{"formula": "TaGd3O7", "sg": "Cmcm", "xc": "r²SCAN", "remark": "the magnetic order is undecided", "net magnetic moment μ [μ_B/atom]": 0.64}
{"formula": "Mg16S15Cl", "sg": "I-43m", "xc": "r2SCANh", "net magnetic moment μ [μ_B/atom]": 0.00}
{"formula": "Ca3Ga2O6", "sg": "P21/c", "xc": "PBEsol", "net magnetic moment μ [μ_B/atom]": 0.00}
{"formula": "Bi4O4Se3", "sg": "Cm", "xc": "r2SCAN+rVV10", "net magnetic moment μ [μ_B/atom]": 0.00}
{"formula": "cubic In5AgS8", "xc": "r2SCAN+rVV10", "net magnetic moment μ [μ_B/atom]": 0.00}
{"formula": "W7TiSi16O48", "sg": "C2", "xc": "r2SCAN+U", "remark": "the magnetic order is undecided", "net magnetic moment μ [μ_B/atom]": 0.19}
{"formula": "Al5Se8", "sg": "F-43m", "xc": "PBEsol", "net magnetic moment μ [μ_B/atom]": 0.00}
{"formula": "In2SeS", "sg": "P3m1", "xc": "rev-vdW-DF2", "net magnetic moment μ [μ_B/atom]": 0.00}
{"formula": "Ir2La2Si", "sg": "C2/c", "xc": "r²SCAN", "net magnetic moment μ [μ_B/atom]": 0.00}
{"formula": "Be15Zn16HgTe32", "sg": "I-4m2", "xc": "HSEsol", "net magnetic moment μ [μ_B/atom]": 0.00}
{"formula": "ReV7Cu8O32", "sg": "Cm", "xc": "r2SCAN+U+rVV10", "remark": "the magnetic order is undecided", "net magnetic moment μ [μ_B/atom]": 0.04}
{"formula": "Ni2Ta3", "sg": "I4/mmm", "xc": "r²SCAN", "net magnetic moment μ [μ_B/atom]": 0.00}
{"formula": "GaInO2", "sg": "Pbca", "xc": "r²SCAN", "net magnetic moment μ [μ_B/atom]": 0.00}
{"formula": "MnMgGeO4", "sg": "P4122", "xc": "r2SCAN+U", "net magnetic moment μ [μ_B/atom]": 0.00}
{"formula": "Ti4Sr3BaO12", "sg": "P4/mmm", "xc": "r²SCAN", "net magnetic moment μ [μ_B/atom]": 0.00}
{"formula": "HfZr5C6", "sg": "C2/m", "xc": "revTPSS", "net magnetic moment μ [μ_B/atom]": 0.00}